Calculated properties

Formula, Space group, System, measured, Theory, Remark, Result
rhombohedral triiron tetraselenide, No. 148, "substitutional Al on the Fe site, 1 out of 12", -, BEEF-vdW, -, density of electronic states g(E) within roughly 0.4 eV on either side of the Fermi level 0.671 states/eV per atom; spin polarisation near the Fermi level -12.62 %; total magnetic moment per cell 15.45 μ_B; largest atomic spin magnetic moment 1.704 μ_B
Na2AgCl3, I4/mmm, "(110) surface, 11.1 Å film", -, HSE06, -, E_vac − E_VBM 6.40 eV
HgTeSe2, -, "Sb substituting for Se in a sheet, 1 in 24", -, PBEsol, -, energy of substitution 1.05 eV
rhombohedral Fe₃Ni₄Pt, No. 166, "neutral Ni-on-Fe antisite, supercell size: 32 atoms", -, PBEsol, -, density of electronic states g(E) within roughly 0.4 eV on either side of the Fermi level 1.076 states/eV per atom; spin polarisation near the Fermi level -51.61 %; total magnetic moment per cell 41.07 μ_B; largest atomic spin magnetic moment 2.685 μ_B
B2 neptunium monotelluride(110), -, thickness t = 10.4 Å, -, PBEsol+SOC, -, net magnetization 2.21 Bohr magnetons per atom
hexagonal IrPtTi(112̄0), No. 194, thickness t = 8.7 Å, -, HSE06, -, calculated band gap Eg 0.00 eV
RuO2, P42/mnm, "F substituting for O, 1 in 16", -, r²SCAN, -, energy of substitution -0.73 eV
rhombohedral ordered In₀.₇₅Ga₀.₂₅Se, No. 160, "substitutional Te on the Se site (site 3 of 4), 1 out of 16", -, r²SCAN+D3(BJ), -, unit-cell parameter a 3.973 Å; length of lattice vector c 50.37 Å; mean distance between the dopant and its 3 nearest neighbours 2.672 Å; volume change per atom 1.482 %
orthorhombic Al₂In₂Mo₂Sc, No. 44, -, -, HSE06, -, calculated band gap Eg 0.00 eV
orthorhombic Si₆TiV₂, No. 21, "substitutional Nb on the vanadium site, 1 out of 8", -, WC, doubtful: it includes the strain energy of another functional's geometry, energy of substitution -0.16 eV
tetragonal CoPt₂(100), No. 139, thickness t = 6.7 Å, -, HSE06, -, net magnetization 0.94 Bohr magnetons per atom
orthorhombic germanium monoxide, No. 29, "substitutional P on the O site, 1 out of 16", -, r²SCAN+rVV10, -, unit-cell parameter a 5.109 Å; unit-cell edge length b 5.194 Å; length of lattice vector c 4.814 Å; mean distance between the dopant and its 3 nearest neighbours 2.414 Å; volume change per atom 1.127 %
orthorhombic BiTh, No. 74, "substitutional Ge on the Bi site (next to 4 Bi and 8 Th), 1 out of 16", -, r²SCAN, -, density of electronic states g(E) within roughly 0.4 eV on either side of the Fermi level 0.893 states/eV per atom
orthorhombic O₄TiW(100), No. 18, thickness t = 9.3 Å, -, PBEsol, -, E_vac − E_VBM 5.22 eV
tetragonal Au₅MgSr(100), No. 119, thickness t = 10.7 Å, -, r²SCAN+SOC, -, density of electronic states g(E) within roughly 0.2 eV on either side of the Fermi level 0.360 states/eV per atom
monoclinic Co₂La₃Ni₄, No. 12, -, -, PBEsol, -, incompressibility 102 GPa
trigonal SSeSnZn, No. 156, "nanosheet, 1L", -, HSE06, -, calculated minimum direct band gap 2.849 eV; mh* (harmonic average over directions) 1.913 m_0
tetragonal RuSn₂, No. 140, -, -, LDA, -, density of electronic states g(E) within roughly 0.4 eV on either side of the Fermi level 0.688 states/eV per atom
orthorhombic ordered Mg₀.₅Zn₀.₅Te(001), No. 62, thickness t = 11.5 Å, -, PET-OMat-S (machine-learned potential), -, surface energy γ 0.28 J m-2
cubic CoGaIrV, No. 216, "neutral vacancy on the Ir sublattice, 32-atom supercell, referenced to the pure elements", -, r²SCAN, -, energy of formation 2.98 eV
TiGeO4, I-4m2, -, -, MACE-MPA-0 (machine-learned potential), -, volume per atom 11.4 Å3/atom
Hf3TiC4, Pmmm, "neutral Hf vacancy (site 2 of 2), 32-atom cell, from the pure elements", -, PET-OMat-S (machine-learned potential), -, energy of formation 8.96 eV
tetragonal Co₄P₂Zr, No. 136, -, -, r²SCAN, doubtful, ΔHf -0.70 eV/atom
orthorhombic silica, No. 19, "substitutional Pt on the Si site (site 1 of 2), Pt doping level: 6.25%", undoped SiO2 (phase not stated): band gap 9.0 eV (indirect), DD-PBE0, doubtful, calculated maximum gap around the Fermi energy 4.734 eV